With LDA, we obtain for orthorhombic TlPbCl2Br [#51] (remark: without LO-TO splitting) a highest optical phonon frequency at Γ of 228 1/cm.
Calculations on a 2D form of BP with PBEsol (remark: without LO-TO splitting) yield a highest optical phonon frequency at Γ of 971 1/cm.
With PET-OMat-S (machine-learned potential), we obtain for Ga2Al3SbAs4 [I-4m2] (remark: without LO-TO splitting) a highest optical phonon frequency at Γ of 366 1/cm.
Calculations on CdHgSTe [P3m1] with PBE (remark: without LO-TO splitting) yield a highest optical phonon frequency at Γ of 238 1/cm.
With r²SCAN, we obtain for Ba4Zr3SnO12 [P4/mmm] (+2% biaxial strain in the (001) plane) (remark: without LO-TO splitting) a highest optical phonon frequency at Γ of 749 1/cm.
Calculations on a 2D form of ordered W0.5Mo0.5S2 (+1.5% in-plane uniaxial strain perpendicular to the shortest lattice vector) with GFN1-xTB (tight binding) (remark: without LO-TO splitting) yield a highest optical phonon frequency at Γ of 429 1/cm.
Calculations on a 2D form of Si with GFN1-xTB (tight binding) (remark: without LO-TO splitting) yield a highest optical phonon frequency at Γ of 583 1/cm.
Calculations on tetragonal BaMnGe2 [#139] with PET-OMat-S (machine-learned potential) (remark: without LO-TO splitting) yield a highest optical phonon frequency at Γ of 275 1/cm.
With PBEsol, we obtain for half-Heusler YNiBi [F-43m] (+3% biaxial strain in the (001) plane) (remark: without LO-TO splitting) a highest optical phonon frequency at Γ of 180 1/cm.
Calculations on alpha′-Ag3In [#221] with CHGNet 0.3.0 (machine-learned potential) (remark: without LO-TO splitting) yield a highest optical phonon frequency at Γ of 105 1/cm.
With PET-MAD-S 1.6 (machine-learned potential), we obtain for rhombohedral TaSi7C8 [#160] (remark: without LO-TO splitting) a highest optical phonon frequency at Γ of 892 1/cm.
Calculations on AuCu3-type ThSn3 [Pm-3m] (-2% biaxial strain in the (001) plane) with r²SCAN (remark: without LO-TO splitting) yield a highest optical phonon frequency at Γ of 140 1/cm.